Relaxed structures from a DFT study of As on Al's site near the interface of Al2O3 on cation-terminated In0.5Ga0.5As(001)

They can include metastable forms and reference structures, such as a clean host or a free molecule. Learned potentials proposed many of the starting structures, and made any amorphous part.

A periodic cell (Al57As49Ga28H2In28O98, charge +1, net moment 1 μB), relaxed in r2SCAN:
262
Lattice="11.849 0 0 0 11.7451 0 0.4268 0.5867 31.418" pbc="T T T"
In 6.537 5.667 0.029
In 0.507 0.118 0.096
Ga 9.097 3.149 0.096
O 7.906 10.615 0.154
Ga 2.689 3.335 0.256
In 11.435 6.63 0.282
In 6.153 0.07 0.492
Ga 2.939 9.168 0.868
Ga 8.998 9.295 0.877
As 4.411 4.758 1.522
As 7.675 1.826 1.668
As 10.276 4.72 1.658
As 1.721 1.685 1.841
As 1.571 7.47 1.832
As 7.56 7.484 1.761
As 10.584 10.791 1.9
As 4.445 10.629 2.024
In 0.073 3.232 3.121
In 5.951 3.282 3.084
Ga 9.053 0.381 3.232
Ga 3.13 6.089 3.196
Ga 8.911 6.079 3.248
In 6.028 8.97 3.301
In 0.118 9.119 3.326
Ga 3.037 0.355 3.409
As 1.72 4.638 4.637
As 7.673 10.547 4.627
As 4.498 1.805 4.723
As 10.344 1.849 4.72
As 7.553 4.635 4.699
As 4.364 7.593 4.74
As 10.33 7.574 4.677
As 1.719 10.552 4.803
In 6.072 0.247 6.132
In 0.129 6.128 6.116
Ga 8.993 9.076 6.13
In 11.92 0.315 6.165
Ga 3.07 3.219 6.158
Ga 8.954 3.232 6.186
In 6.007 6.138 6.175
Ga 3.061 9.082 6.233
As 7.628 1.725 7.644
As 1.706 1.755 7.63
As 4.416 4.671 7.644
As 10.359 4.686 7.617
As 1.686 7.596 7.645
As 7.619 7.628 7.616
As 10.34 10.545 7.611
As 4.459 10.556 7.638
Ga 3.072 0.275 9.077
Ga 8.994 0.254 9.093
In 6.021 3.198 9.095
In 11.941 3.207 9.098
Ga 3.058 6.132 9.09
Ga 9 6.158 9.063
In 6.025 9.073 9.111
In 11.923 9.074 9.085
As 7.641 4.688 10.534
As 1.685 10.549 10.529
As 4.425 1.734 10.567
As 10.363 1.712 10.571
As 1.68 4.699 10.561
As 4.437 7.566 10.566
As 10.356 7.585 10.572
As 7.635 10.532 10.57
Ga 3.022 9.037 11.948
In 11.965 0.25 12.05
In 6.068 0.294 12.018
Ga 3.047 3.225 11.983
Ga 9.003 3.224 11.989
Ga 8.978 9.036 12.015
In 6.064 6.124 12.052
In 11.956 6.143 12.076
As 4.409 10.497 13.345
As 1.677 1.813 13.474
As 7.647 1.808 13.483
As 4.433 4.642 13.479
As 10.373 4.631 13.53
As 1.692 7.643 13.541
As 10.346 10.477 13.475
As 7.674 7.564 13.557
Ga 3.091 12.008 14.73
Ga 9.04 0.299 14.849
Ga 3.076 6.113 14.912
In 5.976 9.081 14.853
In 5.975 3.173 15
Ga 9.03 6.044 15.042
In 11.831 8.988 15.044
In 11.94 3.205 15.078
As 1.621 10.706 16.197
As 7.536 10.678 16.213
As 4.506 1.446 16.34
As 4.509 7.542 16.389
As 10.388 1.577 16.494
As 7.658 4.519 16.513
As 1.763 4.72 16.464
As 10.411 7.414 16.649
Ga 2.911 9.054 17.384
Ga 8.808 9.071 17.484
Ga 3.045 2.922 17.571
In 6.442 6.415 17.782
In 0.448 0.488 18.013
Ga 8.89 2.817 17.985
O 1.534 8.014 18.136
In 6.232 12.019 18.122
In 0.485 6.207 18.279
O 7.444 8.11 18.381
O 1.657 2.13 18.619
O 7.87 1.465 18.91
O 4.388 3.384 18.857
H 9.621 3.687 19.04
O 2.841 10.034 19.072
O 8.766 10.158 19.092
O 3.316 6.011 19.52
O 4.523 0.62 19.567
Al 1.368 8.999 19.566
O 5.757 10.151 19.65
O 0.649 4.653 19.735
Al 7.271 9.243 19.741
Al 4.561 4.875 19.777
O 6.053 5.845 19.794
O 11.526 9.362 19.83
O 11.665 11.787 19.945
Al 1.086 2.995 20.052
Al 10.208 10.646 20.106
Al 4.105 10.692 20.14
As 4.45 2.19 20.531
O 11.805 6.994 20.47
Al 8.043 1.45 20.716
O 6.262 2.305 20.781
O 11.415 2.505 20.801
O 2.288 8.338 20.927
Al 3.084 6.816 21.004
O 9.574 0.481 21.107
O 2.415 3.053 21.193
Al 0.439 5.534 21.24
O 7.231 8.189 21.195
Al 11.034 8.364 21.339
O 4.709 4.043 21.382
Al 6.206 6.718 21.363
O 9.606 9.548 21.392
O 8.543 3.079 21.504
Al 11.443 0.855 21.619
O 3.239 10.605 21.782
Al 6.764 3.694 21.937
O 7.327 11.961 21.894
Al 10.288 3.295 21.952
O 2.09 5.709 22.018
O 4.552 6.924 21.977
O 4.359 1.113 22.194
O 10.943 4.923 22.23
O 1.266 0.922 22.394
O 6.925 5.436 22.37
Al 2.184 9.245 22.448
Al 3.001 4.136 22.489
O 9.932 7.417 22.48
Al 8.522 8.559 22.491
O 0.373 9.077 22.525
Al 6.004 0.975 22.753
Al 9.012 11.505 22.803
Al 2.844 12.028 22.881
O 10.883 11.453 23.007
O 11.027 2.336 23.25
O 6.516 2.634 23.33
Al 10.29 6.052 23.503
O 2.909 8.126 23.631
O 1.596 3.78 23.677
O 4.162 4.767 23.703
O 8.56 9.984 23.65
Al 1.053 2.085 23.785
Al 3.821 6.579 23.825
O 7.631 7.702 23.828
Al 11.839 10.257 23.809
O 8.862 1.184 23.939
O 1.857 10.393 24.028
Al 7.258 6.015 24.064
O 8.952 5.2 24.245
O 2.847 1.298 24.358
O 11.763 6.386 24.449
O 6.238 12.178 24.448
Al 7.372 1.792 24.626
O 5.322 6.826 24.717
Al 1.183 5.146 24.776
Al 10.334 1.703 24.917
Al 2.44 9.019 25.09
Al 8.198 8.96 25.092
O 12.117 1.454 25.228
O 6.802 4.767 25.231
O 11.05 9.591 25.226
Al 5.044 4.64 25.251
O 2.647 5.975 25.261
O 6.382 9.55 25.393
O 9.498 7.596 25.553
Al 8.558 4.167 25.724
Al 11.424 7.802 25.707
O 10.267 3.386 25.793
Al 3.719 1.464 25.907
Al 5.427 8.166 25.899
Al 6.123 11.206 25.942
O 4.653 3.023 25.975
O 7.864 2.543 26.072
O 1.272 8.354 26.196
O 3.76 8.774 26.205
O 9.764 0.527 26.282
O 1.051 4.337 26.351
O 4.603 11.811 26.566
O 8.61 9.734 26.684
Al 10.308 10.534 26.699
Al 0.764 1.069 26.845
O 4.551 5.371 26.897
Al 2.642 5.127 27.045
O 2.417 1.505 27.136
Al 11.432 3.688 27.123
O 11.163 6.596 27.056
Al 9.398 6.682 27.06
O 6.603 7.475 27.074
O 12.121 11.194 27.061
O 8.729 5.079 27.256
O 6.981 12.08 27.254
Al 8.49 1.315 27.406
Al 2.628 8.118 27.595
Al 4.878 3.68 27.753
O 11.568 2.08 27.877
O 1.936 6.484 27.987
Al 7.652 8.863 28.034
Al 5.622 6.352 28.132
O 3.127 3.83 28.222
O 10.839 9.473 28.203
O 4.194 7.575 28.395
O 6.062 9.726 28.402
Al 5.44 12.131 28.399
O 4.935 2.112 28.487
O 8.766 2.71 28.539
O 6.274 4.644 28.486
Al 12.126 6.229 28.46
O 8.882 7.496 28.469
Al 0.395 10.417 28.612
Al 8.016 4.261 28.736
O 11.759 4.519 28.715
O 1.993 9.541 28.681
Al 3.099 1.973 28.779
O 9.279 12.094 28.853
O 3.729 11.925 29.169
Al 10.649 1.384 29.267
Al 5.215 8.588 29.421
Al 10.007 8.505 29.467
O 8.451 9.541 29.51
O 6.213 7.145 29.741
O 11.454 7.219 29.683
O 11.81 11.761 29.732
Al 3.044 10.488 29.775
Al 8.111 11.196 29.815
O 1.727 2.148 29.924
O 6.538 12.03 29.863
Al 0.654 3.559 30.05
O 8.338 4.786 30.445
O 10.912 2.682 30.577
O 4.206 9.395 30.582
H 4.138 3.267 30.69
O 1.514 4.673 31.085
O 10.465 8.836 31.185
O 2.158 10.773 31.263

A periodic cell (Al57As49Ga28H2In28O98, charge -1, net moment 1 μB), relaxed in r2SCAN:
262
Lattice="11.849 0 0 0 11.7451 0 0.4268 0.5867 31.418" pbc="T T T"
In 0.441 0.11 0.057
Ga 9.134 3.108 0.077
O 7.891 10.6 0.108
Ga 2.664 3.377 0.308
In 11.391 6.61 0.302
In 6.149 0.07 0.43
Ga 2.905 9.183 0.881
Ga 8.955 9.275 0.891
As 4.279 4.897 1.544
As 7.622 1.856 1.65
As 10.221 4.72 1.682
As 1.649 1.689 1.829
As 7.466 7.535 1.769
As 1.492 7.521 1.863
As 10.52 10.818 1.894
As 4.419 10.673 2.005
In 5.865 3.377 3.002
In 11.886 3.258 3.132
Ga 8.98 0.407 3.226
Ga 3.001 6.105 3.246
Ga 8.833 6.143 3.234
In 5.997 9.029 3.32
In 0.051 9.177 3.341
Ga 2.997 0.397 3.392
As 4.453 1.873 4.703
As 10.285 1.881 4.719
As 1.62 4.672 4.711
As 7.489 4.671 4.684
As 4.297 7.648 4.739
As 10.268 7.622 4.697
As 7.613 10.61 4.675
As 1.681 10.598 4.811
In 6.015 0.332 6.143
Ga 8.938 9.13 6.149
In 11.88 0.369 6.165
Ga 3.026 3.263 6.17
Ga 8.901 3.281 6.178
In 5.955 6.195 6.157
In 11.898 6.186 6.16
Ga 3.023 9.13 6.245
As 10.291 4.733 7.649
As 7.563 7.677 7.635
As 10.3 10.605 7.626
As 1.664 1.805 7.653
As 7.587 1.788 7.667
As 4.375 4.729 7.651
As 1.642 7.651 7.669
As 4.417 10.619 7.656
Ga 3.04 0.336 9.099
Ga 8.966 0.321 9.112
In 5.985 3.271 9.106
In 11.904 3.269 9.118
Ga 3.025 6.191 9.106
Ga 8.944 6.216 9.089
In 5.982 9.137 9.134
In 11.885 9.141 9.097
As 1.649 10.613 10.545
As 4.401 1.805 10.588
As 10.335 1.776 10.61
As 1.656 4.759 10.588
As 7.592 4.752 10.567
As 4.401 7.622 10.601
As 10.319 7.653 10.584
As 7.601 10.604 10.591
In 6.058 0.389 12.05
Ga 3.037 3.296 12.017
Ga 8.969 3.303 12.016
Ga 2.975 9.104 11.968
Ga 8.952 9.112 12.032
In 11.965 0.324 12.086
In 6.031 6.183 12.1
In 11.936 6.225 12.088
As 4.38 10.573 13.335
As 1.693 1.881 13.518
As 7.632 1.901 13.537
As 10.344 4.723 13.531
As 10.341 10.543 13.489
As 4.415 4.698 13.55
As 7.662 7.632 13.574
As 1.65 7.728 13.581
Ga 3.099 0.305 14.782
In 5.931 9.144 14.829
Ga 9.055 0.376 14.868
Ga 3.041 6.198 14.948
In 5.961 3.239 15.112
In 11.912 3.294 15.06
Ga 9.044 6.145 15.083
In 11.75 9.028 15.116
As 7.556 10.692 16.133
As 1.547 10.798 16.197
As 4.499 1.474 16.445
As 4.492 7.642 16.414
As 10.422 1.673 16.499
As 1.684 4.819 16.461
As 7.668 4.658 16.558
As 10.349 7.476 16.766
Ga 2.862 9.171 17.361
Ga 3.066 3.1 17.532
Ga 8.845 9.275 17.619
In 6.509 6.63 17.81
In 6.471 0.368 18.027
Ga 8.985 2.971 17.986
In 0.463 0.598 18.07
O 1.578 8.08 18.185
In 0.539 6.26 18.413
O 4.468 3.745 18.513
O 7.303 8.483 18.489
O 1.762 2.208 18.639
O 9.367 10.639 18.66
O 7.991 1.605 18.887
H 9.762 3.849 19.005
O 2.735 10.228 19.066
O 3.316 6.071 19.607
Al 1.371 9.1 19.588
Al 4.619 4.97 19.691
O 5.704 10.831 19.678
O 6.078 6.007 19.787
O 0.863 4.706 19.858
Al 6.448 9.157 19.869
O 11.555 9.347 19.888
O 11.897 11.766 20.015
Al 1.257 3.04 20.104
O 4.751 8.615 20.072
Al 10.357 10.702 20.07
Al 4.041 10.252 20.246
As 4.53 2.247 20.525
O 11.79 6.973 20.486
Al 8.196 1.386 20.689
Al 3.628 7.348 20.677
O 11.579 2.524 20.802
O 6.423 2.014 20.888
O 2.267 8.401 20.951
O 9.741 0.504 21.079
O 5.067 3.901 21.109
O 2.691 3.073 21.194
Al 0.614 5.627 21.341
O 7.136 8.256 21.255
Al 11.005 8.359 21.327
O 9.572 9.588 21.316
O 8.677 3.055 21.446
Al 6.271 6.692 21.441
Al 11.535 0.862 21.638
Al 10.415 3.296 21.93
Al 6.902 3.602 21.859
O 3.277 10.553 21.884
O 7.512 11.812 21.859
O 4.618 6.84 22.037
O 4.432 1.139 22.085
O 11.052 4.923 22.243
O 7.029 5.353 22.311
O 2.096 5.713 22.334
O 1.363 0.918 22.366
O 9.884 7.394 22.431
Al 8.496 8.565 22.439
Al 6.152 0.962 22.547
Al 2.125 9.202 22.537
Al 2.863 4.117 22.625
O 0.323 8.982 22.578
Al 9.1 11.389 22.752
Al 2.96 12.078 22.802
O 10.955 11.387 23.011
O 11.079 2.231 23.202
O 6.638 2.593 23.285
Al 10.315 6.04 23.467
O 4.214 4.63 23.596
O 1.541 3.648 23.741
Al 3.714 6.463 23.663
O 2.92 8.089 23.661
O 8.615 9.894 23.666
Al 1.091 1.951 23.827
O 7.598 7.612 23.779
O 8.9 1.076 23.907
Al 11.819 10.165 23.871
Al 7.378 5.896 23.998
O 1.787 10.284 24.11
O 9.02 5.094 24.184
O 2.894 1.255 24.319
O 6.237 12.101 24.301
O 11.752 6.36 24.466
Al 7.394 1.68 24.57
O 5.182 6.679 24.716
Al 1.15 5.088 24.762
Al 10.354 1.584 24.874
Al 2.433 8.934 25.135
Al 8.181 8.853 25.078
O 12.122 1.3 25.218
Al 5.04 4.729 25.211
O 6.836 4.742 25.203
O 2.666 5.814 25.238
O 6.343 9.446 25.334
O 11.016 9.494 25.274
O 9.459 7.48 25.526
O 10.277 3.263 25.735
Al 8.577 4.061 25.663
Al 11.418 7.729 25.736
Al 5.378 8.05 25.847
Al 6.09 11.133 25.802
Al 3.749 1.456 25.873
O 4.651 3.038 25.922
O 7.858 2.447 26.027
O 1.265 8.255 26.23
O 9.765 12.158 26.238
O 1.009 4.285 26.343
O 3.747 8.694 26.255
O 4.596 11.755 26.467
O 8.574 9.622 26.679
Al 10.272 10.438 26.73
Al 0.765 0.969 26.851
O 4.554 5.336 26.936
Al 2.633 5.049 27.029
Al 9.378 6.592 27.05
O 2.419 1.447 27.082
Al 11.406 3.604 27.1
O 11.14 6.546 27.079
O 6.556 7.412 27.054
O 12.107 11.102 27.09
O 6.963 11.971 27.144
O 8.789 4.953 27.199
Al 8.483 1.176 27.324
Al 2.611 8.036 27.642
Al 4.9 3.619 27.7
O 11.565 2 27.848
O 1.915 6.391 27.994
Al 7.596 8.768 28.027
O 3.138 3.748 28.19
Al 5.621 6.285 28.155
O 10.801 9.394 28.23
Al 5.434 12.02 28.32
O 4.938 2.021 28.396
O 6.335 4.542 28.438
O 6.022 9.672 28.422
O 8.887 2.557 28.465
Al 12.102 6.149 28.479
O 8.844 7.403 28.45
O 4.156 7.503 28.463
Al 3.106 1.906 28.729
Al 8.087 4.119 28.663
O 11.731 4.434 28.696
O 1.949 9.467 28.721
Al 12.194 10.355 28.656
O 9.248 11.945 28.769
O 3.725 11.841 29.097
Al 10.534 1.367 29.202
Al 9.955 8.415 29.475
Al 5.193 8.521 29.458
O 8.394 9.434 29.515
O 6.223 7.089 29.728
O 11.415 7.142 29.7
O 11.729 11.726 29.728
Al 3.026 10.438 29.768
Al 8.08 11.102 29.779
O 6.536 11.992 29.797
O 1.739 2.077 29.882
Al 0.655 3.48 30.018
O 8.522 4.654 30.291
O 10.92 2.599 30.568
O 4.182 9.36 30.608
H 4.115 3.282 30.747
O 1.474 4.622 31.054
O 10.415 8.795 31.191
O 2.144 10.789 31.245
In 7.037 6.107 31.412

A periodic cell (Al57As49Ga28H2In28O98, charge +2), relaxed in r2SCAN:
262
Lattice="11.849 0 0 0 11.7451 0 0.4268 0.5867 31.418" pbc="T T T"
In 0.481 0.113 0.046
In 6.556 5.616 -0.003
Ga 9.119 3.124 0.097
O 7.885 10.579 0.137
Ga 2.676 3.3 0.22
In 11.461 6.588 0.266
In 6.148 0.059 0.444
Ga 8.997 9.266 0.842
Ga 2.928 9.171 0.854
As 4.411 4.731 1.497
As 7.676 1.797 1.656
As 10.282 4.704 1.66
As 7.561 7.449 1.736
As 1.712 1.655 1.819
As 1.577 7.457 1.824
As 10.574 10.771 1.878
As 4.447 10.626 2.006
In 0.074 3.205 3.101
In 5.951 3.262 3.059
Ga 9.049 0.353 3.217
Ga 3.14 6.07 3.17
Ga 8.913 6.065 3.236
In 6.028 8.947 3.259
In 0.111 9.104 3.302
Ga 3.034 0.341 3.392
As 1.722 4.621 4.609
As 7.663 10.522 4.605
As 4.49 1.798 4.708
As 10.339 1.832 4.703
As 7.551 4.616 4.682
As 4.363 7.584 4.717
As 10.321 7.571 4.665
As 1.714 10.532 4.785
In 6.073 0.232 6.109
In 0.133 6.113 6.089
Ga 8.984 9.069 6.128
In 11.919 0.302 6.151
Ga 3.066 3.211 6.151
Ga 8.955 3.221 6.179
In 6.008 6.127 6.156
Ga 3.059 9.063 6.224
As 1.697 1.75 7.615
As 7.619 1.714 7.622
As 4.403 4.676 7.625
As 10.363 4.688 7.593
As 1.673 7.581 7.627
As 7.605 7.623 7.603
As 10.327 10.55 7.599
As 4.453 10.554 7.614
Ga 3.074 0.273 9.074
Ga 8.992 0.262 9.104
In 6.008 3.185 9.078
In 11.938 3.206 9.098
Ga 3.047 6.124 9.1
Ga 9.004 6.158 9.054
In 6.007 9.064 9.113
In 11.902 9.059 9.071
As 7.631 4.685 10.483
As 1.671 10.543 10.485
As 7.605 10.55 10.55
As 4.408 1.747 10.559
As 10.352 1.734 10.573
As 1.673 4.694 10.566
As 4.407 7.572 10.563
As 10.336 7.591 10.569
In 6.062 0.312 12.04
In 11.997 0.257 12.036
Ga 3.046 3.23 12.027
Ga 8.976 3.251 12.004
In 6.075 6.113 12.02
Ga 2.975 9.041 11.961
Ga 8.951 9.063 12.019
In 11.95 6.142 12.091
As 4.349 10.536 13.314
As 10.338 10.524 13.421
As 1.669 1.816 13.498
As 7.609 1.856 13.486
As 4.496 4.631 13.476
As 10.309 4.693 13.524
As 7.612 7.6 13.518
As 1.634 7.68 13.56
Ga 3.116 0.285 14.825
Ga 9.077 0.378 14.847
Ga 3.123 6.149 14.848
In 5.851 9.057 14.826
In 11.72 3.069 15.048
In 5.942 3.127 15.14
Ga 9.001 6.156 15.081
In 11.646 8.95 15.088
As 7.564 10.608 16.007
As 1.837 4.486 16.14
As 1.505 10.685 16.13
As 4.649 1.244 16.471
As 7.677 4.584 16.516
As 4.423 7.589 16.454
As 10.447 1.426 16.591
As 10.324 7.435 16.757
Ga 3.181 2.85 17.462
Ga 2.814 9.183 17.482
Ga 8.788 9.175 17.594
In 6.492 6.517 17.778
Ga 9.078 2.922 17.966
In 1.682 5.83 18.25
O 1.551 7.941 18.218
In 7.03 11.782 18.223
O 4.346 3.849 18.442
In 1.146 11.853 18.428
O 7.255 8.375 18.451
O 1.816 2.114 18.648
O 8.949 10.586 18.82
H 9.825 3.86 18.948
O 2.933 10.499 18.895
O 8.043 1.67 19.003
O 3.333 6.163 19.544
Al 4.59 4.958 19.697
Al 0.857 8.362 19.746
O 5.84 10.778 19.733
O 6.061 5.941 19.796
O 11.246 9.264 19.8
O 0.924 4.703 19.86
Al 6.462 9.082 19.859
O 4.731 8.626 20.031
Al 1.221 2.981 20.075
Al 10.199 10.742 20.085
O 11.835 11.671 20.107
Al 4.088 10.3 20.198
As 4.422 2.285 20.611
O 11.891 7.111 20.701
Al 3.613 7.416 20.71
Al 8.186 1.514 20.794
O 11.565 2.511 20.811
O 2.251 8.498 20.847
O 6.421 2.314 21.008
O 9.706 0.55 21.112
O 2.578 2.887 21.22
O 4.654 3.997 21.208
O 7.131 8.216 21.263
Al 0.64 5.629 21.357
Al 6.266 6.658 21.43
O 9.482 9.713 21.448
Al 10.859 8.462 21.459
O 8.756 3.126 21.557
Al 11.511 0.852 21.695
O 3.31 10.6 21.838
O 7.464 11.972 21.915
Al 10.485 3.333 21.97
O 4.62 6.841 22.011
Al 7.094 3.657 22.061
O 4.422 1.211 22.15
O 11.055 4.984 22.236
O 2.197 5.715 22.208
O 1.332 0.877 22.434
O 7.008 5.393 22.388
Al 3 4.118 22.508
O 9.804 7.448 22.482
Al 8.399 8.627 22.521
O 12.152 9.127 22.535
Al 2.116 9.279 22.461
Al 6.128 1.1 22.655
Al 9.06 11.44 22.798
Al 2.943 12.06 22.855
O 10.905 11.462 23.094
O 11.111 2.287 23.241
O 6.666 2.678 23.443
Al 10.286 6.079 23.491
O 4.229 4.658 23.649
O 2.905 8.113 23.57
O 1.609 3.708 23.673
Al 3.733 6.479 23.672
O 8.541 9.974 23.73
Al 1.125 2.016 23.836
O 7.568 7.692 23.858
Al 11.85 10.264 23.892
O 8.897 1.139 23.964
Al 7.286 5.993 24.1
O 1.839 10.336 24.07
O 8.977 5.168 24.224
O 2.907 1.276 24.353
O 11.763 6.396 24.436
O 6.216 12.168 24.378
Al 7.411 1.7 24.694
Al 1.183 5.117 24.724
O 5.246 6.719 24.685
Al 10.373 1.634 24.9
Al 2.455 8.941 25.07
Al 8.184 8.921 25.137
O 12.148 1.387 25.248
Al 5.052 4.698 25.232
O 2.667 5.9 25.213
O 6.835 4.78 25.286
O 11.036 9.55 25.268
O 6.357 9.505 25.395
O 9.477 7.542 25.547
Al 8.576 4.119 25.709
Al 11.432 7.775 25.718
O 10.28 3.326 25.755
Al 5.41 8.085 25.841
Al 3.75 1.472 25.907
Al 6.092 11.177 25.866
O 4.662 3.042 25.964
O 7.874 2.509 26.127
O 1.283 8.305 26.191
O 3.765 8.71 26.198
O 1.041 4.321 26.316
O 9.78 12.224 26.288
O 4.602 11.79 26.548
O 8.605 9.678 26.725
Al 10.299 10.492 26.736
Al 0.774 1.026 26.875
O 4.551 5.367 26.917
Al 2.644 5.093 27.012
O 2.429 1.485 27.124
Al 11.436 3.653 27.09
Al 9.401 6.631 27.059
O 11.164 6.577 27.056
O 6.587 7.441 27.057
O 12.12 11.155 27.088
O 6.977 12.032 27.188
O 8.793 5.001 27.26
Al 8.496 1.244 27.392
Al 2.631 8.087 27.595
Al 4.894 3.662 27.726
O 11.574 2.06 27.877
O 1.944 6.446 27.969
Al 5.62 6.322 28.13
Al 7.642 8.802 28.052
O 3.134 3.801 28.208
O 10.838 9.43 28.232
Al 12.137 6.193 28.443
O 4.185 7.556 28.423
Al 5.44 12.095 28.353
O 4.948 2.084 28.456
O 6.312 4.601 28.469
O 8.876 7.431 28.472
O 6.085 9.699 28.452
O 8.871 2.63 28.578
Al 12.226 10.398 28.645
Al 8.056 4.19 28.721
O 11.764 4.485 28.688
O 1.982 9.513 28.692
Al 3.115 1.954 28.759
O 9.255 12.005 28.822
Al 10.547 1.419 29.229
O 3.739 11.899 29.153
Al 5.211 8.559 29.437
Al 10.008 8.442 29.471
O 8.449 9.459 29.547
O 6.216 7.11 29.738
O 11.452 7.158 29.683
O 11.755 11.77 29.728
Al 3.045 10.467 29.76
Al 8.087 11.121 29.792
O 6.546 12.019 29.824
O 1.75 2.13 29.92
Al 0.655 3.528 30.015
O 8.352 4.73 30.436
O 10.917 2.668 30.585
O 4.202 9.381 30.593
H 4.159 3.248 30.681
O 1.502 4.643 31.072
O 10.485 8.79 31.19
O 2.149 10.769 31.246
